| Crystal | Symmetry | Case | Theory | Remark | Result |
|---|---|---|---|---|---|
| uncovered (111) face of rhodium | - | W atom (in Cl2OW; bonded to O and 2 Cl, and to 2 Rh of the surface) of reacted WOCl4 (split into Cl2OW (on Rh) and 2 × Cl (on Rh)), coverage 1.01 per nm² | r2SCAN ΔSCF on r2SCAN+rVV10 geometries | its lab check passed, but had no case like this; its calibration, in a metal, may not carry over; other products may be lower; less sure for a transition metal in a compound | core-level W 4f7/2 binding energy (from the Fermi level, calibrated to one measured line) 32.87 eV |
| cubic TaC (tantalum carbide) | Fm-3m, #225 | isolated [111] nanowire with a diameter of 0.61 nm, made, 20 atoms per repeat, as Ta10C10 | r²SCAN | - | share of the bulk's bonds lost in the ideal cut (bonds of up to 2.68 Å) 37 %; share of undercoordinated atoms in the ideal cut 80 % |
| monoclinic ZrO2 | P21/c | vanadium (V, which isn't a vacancy) on Zr's site, charge +2, spin 1/2, about C1 symmetry, nucleus: O with 1 V at 1.85 Å and 3 Zr at 2.32 to 2.89 Å, 2.42 Å from the atom with the most spin | r2SCAN on HSE06 geometries | a lower, rearranged state exists | quadrupole coupling eQVzz/h of ¹⁷O 2.14 MHz; net spin on the atom (in its Voronoi cell) 0.127 electrons |
| cubic NbN (niobium nitride) | Fm-3m, #225 | under a constant hydrostatic pressure of 4 GPa, in tension along [111], other stresses relaxed, stress and strain counted from the hydrostatic state | PBEsol | in r2SCAN the structure is unstable, or nearly so, even before it's strained | true tensile stress (at 42.5% tensile strain) 101.6 GPa; true tensile stress (at 45% tensile strain) 104.4 GPa; true tensile stress (at 47.5% tensile strain) 106.1 GPa; true tensile stress (at 50% tensile strain) 107.1 GPa; true tensile stress (at 52.5% tensile strain) 107.4 GPa; true tensile stress (at 55% tensile strain) 107.0 GPa |
| amorphous indium gallium zinc oxide with an atomic ratio of In:Ga:Zn = 1:3:6 | - | O atom (bonded to 4 Zn; 3.28 Å from the defect) at an O vacancy with one H 2.4 Å away (charge -1; as H on metal; the missing O was bonded to 2 In, 1 Ga and 1 Zn; the metals nearest to the vacant site are In at 1.7 Å, Ga at 1.9 Å, Zn at 2.3 Å, In at 2.6 Å and Zn at 3.4 Å) | HSE06 on r2SCAN geometries | such values missed their lab check; a learned potential made the glass; it may ionize in a larger cell; metals trap two of the electrons, and in HSE06 such forms are almost never as stable as charge +1 | quadrupole coupling C_Q of ¹⁷O -1.91 MHz |
| amorphous Si₂N₂O terminated with 1.7 NH₂, 3.4 OH and 3.4 NH per nm² | - | O atom (in HO2; bonded to H and O; accepting an H bond from O, donating an H bond to N) of the adsorbed product of the step NH2* + H2O2 → OOH* + NH3, coverage 0.85 per nm² | r2SCAN on r2SCAN+rVV10 geometries | one small patch, and a learned potential made the glass; the surface is metastable, as it has a lower form; the product may have lower forms; less sure, as electrons probably drifted into a level that the hole pulls down | Bader charge of O (with the core hole, counting its charge) -0.40 e; adsorbate's gain of Bader electrons with the core hole (which overstates the charge transfer) 0.31 |
| amorphous In-Ga-Zn oxide (In:Ga:Zn = 2:3:1) | - | Zn atom (bonded to 4 O; to 5 O without the defect; 2.15 Å from the defect) at an O vacancy holding one H (charge +1; as H on metal; the missing O was bonded to 2 Ga and 1 Zn; nearest metals Ga at 1.7 Å, Zn at 2.2 Å, Ga at 2.2 Å, Zn at 2.8 Å and Ga at 3.2 Å) | r²SCAN | not checked against measurements; a learned potential made the glass; includes a lasting rearrangement of the glass; without the cell's charged background, about 0.2 eV higher per unit of positive charge; with the core hole its sign may differ | initial-state Zn 1s binding-energy shift (relative to its element's mean in the defect-free film) 0.48 eV; initial-state Zn 1s binding-energy shift (relative to the same atom without the defect) 0.43 eV |
| the gas-phase protolysis ScCp2Cl + N2H4 → Sc(NH2NH)CpCl + CpH | - | - | PBE0-D3(BJ)//ωB97X-D3(BJ) | the same calculation in ωB97M-V missed its lab check on transition metals' reaction enthalpies | reaction enthalpy at 298 K 54.2 kJ/mol |
| HfN | Fm-3m | free-standing 1.75 nm thick (110) film, 11 atomic layers, 300 K, current along [1-10] | RPBE on rescaled r2SCAN geometries | not checked against measurements | ballistic conductance per width (Fermi level shifted by -0.2 eV) 19.0 G₀/nm; ballistic conductance per width (Fermi level shifted by -0.1 eV) 18.7 G₀/nm; ballistic conductance per width (Fermi level shifted by +0.1 eV) 20.2 G₀/nm; ballistic conductance per width (Fermi level shifted by +0.2 eV) 19.7 G₀/nm |
| HfZrO₄ (hafnium zirconium oxide) | Pc, #7 | magnesium–tantalum complex (Mg_{Hf}–Ta_{Hf}), polar orthorhombic phase, Hf and Zr in alternate (001) planes, charge 0, spin 1/2, about C1 symmetry, nucleus: O with 1 Mg at 2.10 Å, 1 Hf at 2.27 Å and 1 Zr at 2.28 Å, with the most spin | HSE06 | - | principal ¹⁷O hyperfine value (smallest in size) 79.7 MHz; principal ¹⁷O hyperfine value (middle in size) 81.1 MHz; principal ¹⁷O hyperfine value (largest in size) -304 MHz; core-polarization part of the isotropic ¹⁷O hyperfine coupling 109 MHz |
| O_i in the interface region of Al₂O₃ on As-terminated In₀.₅Ga₀.₅As(001) | - | 0.4 Å into the In0.5Ga0.5As from interface 1, the upper As-terminated (001) face of In0.5Ga0.5As against Al2O3, bonded to 3 Al at charge 0, bonded to 3 Al at charge -2 | r²SCAN | one site in one model; shallow levels aren't counted; the defect moves or rebonds away from this site; its depth differs with its charge | stable charge across the gap of In0.5Ga0.5As -1 e |
| cubic Ag | Fm-3m, #225 | iron substitutional | PBEsol on r2SCAN geometries | not checked against measurements | solution energy (against bulk Fe) 1.33 eV |
| a Ge vacancy near the interface of HfO2 on Ge(001) | - | 7.5 Å into the Ge from interface 1, the upper (001) face of Ge against HfO2, at a site bonded to 4 Ge, Fermi level at the VBM of Ge, against Ge | r²SCAN | one site in one model; includes a wider rearrangement of the stack; not checked against measurements | formation energy (charge +1) 3.28 eV |
| amorphous In-Ga-Zn oxide (In:Ga:Zn = 3:1:2) | - | In atom (neighbours O at 2.06, 2.13, 2.19, 2.22 and 2.22 Å; nearest metal Ga at 3.04 Å; 1.96 Å from the defect) at an O vacancy (charge +2; the missing O was bonded to 2 In, 1 Ga and 1 Zn; nearest metals In at 2.0 Å, Ga at 2.1 Å, In at 2.6 Å, Zn at 2.8 Å and Zn at 3.2 Å) | r2SCAN ΔSCF | not checked against measurements; a learned potential made the glass; includes a lasting rearrangement of the glass; without the cell's charged background, about 0.2 eV higher per unit of positive charge | core-level In 3d binding-energy shift (relative to its element's mean in the defect-free film) 0.35 eV |
| wurtzite GaN | P6₃mc, #186 | technetium atom occupying a gallium lattice site, charge +1, spin 1/2, about Cs symmetry, nucleus: N with 1 Tc at 1.92 Å and 3 Ga at 1.98 to 2.01 Å, 1.92 Å from the atom with the most spin | DD-PBE0 on HSE06 geometries | - | isotropic ¹⁴N hyperfine coupling a -1.81 MHz; axial ¹⁴N hyperfine coupling b (A∥ = a + 2b) 2.53 MHz; quadrupole coupling eQVzz/h of ¹⁴N 0.10 MHz; net spin on the atom (in its Voronoi cell) 0.043 electrons |
| bilayer of SnSSe (S-Sn-Se from the bottom) in AbC AbC stacking | - | sites lettered from the bottom, anions in capitals | optB86b-vdW | not checked against measurements; sensitive to the choice of valence shells | interlayer spacing between the facing atomic planes 2.920 Å |